DFT results

1. Bi1 S1 Sc2 in R3̄m: DFT-LDA average volume per atom 21 Å3/atom
2. Ni5 Si1 in Cmmm, magnetic ordering: ferromagnetic: TASK density of states within about 0.4 eV of the Fermi energy 0.830 states/eV per atom, spin polarization P close to the Fermi level -50.25 %, max. atomic spin moment m_s 0.419 μB
3. Fe1 H6 Rb3 in Fm3̄m: MACE-MPA-0 (machine-learned potential) speed of sound (longitudinal, polycrystalline) 3.622 km/s, polycrystalline shear wave velocity 2.064 km/s, Debye characteristic temperature from elastic data 274.5 K
4. In1 Ni2 Pd1 Sb1 in P3m1: mBEEF E_f -0.3 eV per atom
5. Cd1 Cu2 Se2 Si1 Te2 in C2: SevenNet-0 (machine-learned potential) (remark: without LO-TO splitting) top zone-centre optical mode 364 cm-1
6. As1 Cu1 Se4 in C2/c: PET-OMAD-S (machine-learned potential) (remark: doubtful: it relaxed to a cell whose proportions differ from the given one's by over 8%) E_f 0.1 eV per atom
7. Hf1 Mo1 O8 Ti1 Zr1 in P222, [010] axis strained by +1.6%, remaining dimensions unchanged: sX-LDA max. atomic spin moment m_s 1.777 μB
8. TlNiAlF6 in P312: r2SCAN meta-GGA average volume per atom 15 Å3/atom
9. Ag3 Cd1 in Pm3̄m: DFT (PBEsol) density of states within about 0.2 eV of the Fermi energy 0.266 states/eV per atom, mean Fermi velocity ⟨v_F⟩ 12.79 10⁵ m/s, G_VRH 31.51 GPa, polycrystalline Young's modulus (Hill) 86.10 GPa, C11 128.8 GPa, C12 96.55 GPa
10. Mo3 Se6 Te2 Ti1 in Cm: rev-vdW-DF2 E_f -0.6 eV per atom
11. ordered Rb₁.₅Na₀.₅AuAs in Pm: DFT (PBEsol) average volume per atom 30 Å3/atom
12. KSeO4 in P-1: HSE06 hybrid DFT calculated lowest direct bandgap 5.389 eV
13. ScGaInAlN4 in Pm: DFT (PBEsol) G_VRH 66.27 GPa, polycrystalline Young's modulus (Hill) 175.3 GPa, VRH Poisson's ratio 0.323, speed of sound (longitudinal, polycrystalline) 7.056 km/s, polycrystalline shear wave velocity 3.610 km/s
14. Cu1 Ru7 in Fm3̄m: RPA@r2SCAN E_f 0.3 eV per atom
15. ordered Cd₀.₅Mg₀.₃₇₅Zn₀.₁₂₅S₀.₂₅Te₀.₇₅ in Cm: MVS calculated lowest direct bandgap 2.267 eV
16. Mo13 Ta1 Ti2 in P4/mmm: PET-MAD-S 1.6 (machine-learned potential) C44 72.74 GPa, VRH Poisson's ratio 0.291, speed of sound (longitudinal, polycrystalline) 5.372 km/s, polycrystalline shear wave velocity 2.917 km/s, Debye characteristic temperature from elastic data 386.1 K
17. N3 W2 Zr2 in C2/m, +0.8% strain applied along the [100] axis: PET-OMat-S (machine-learned potential) ΔE vs. the undeformed cell 0.664 meV/atom, uniaxial stress σ (positive in tension) 2.136 GPa
18. Mo2Sb3 in R-3c: MACE-MPA-0 (machine-learned potential) C44 85.11 GPa, VRH Poisson's ratio 0.366
19. ordered BeGeP₀.₅Sb₀.₅As in C2: MACE-MPA-0 (machine-learned potential) average volume per atom 21 Å3/atom
20. BaAu2SiS3Se in C2, C2 order with 50% unlike pairs: DFT-LDA (remark: doubtful: it includes the strain energy of another functional's geometry) relative energy vs. the P1 ordering with 50% heteroatomic pairs -1.384 meV/atom
21. Cu2 Lu1 Sc1 Si2 in P6̄m2: GAM (remark: doubtful: it includes the strain energy of another functional's geometry) E_f -0.5 eV per atom
22. Cd2 S2 Se1 Zn1 in P3m1, external pressure of 3 GPa: r2SCAN meta-GGA m_e* 0.15 m_0
23. Cu1 Lu1 O3 in Pbcm: DFT (PBEsol) orientationally averaged effective hole mass (harmonic average) 1.108 m_0, median photon energy of the optical transitions 2.320 eV
24. MnFePtNi in Pmmm: DFT (PBEsol) lattice constant a 3.639 angstrom, b 3.661 angstrom, lattice constant c 3.679 angstrom, D_calc 12.35 g/cm^3, average nearest-neighbor distance ⟨d_NN⟩ 2.581 angstrom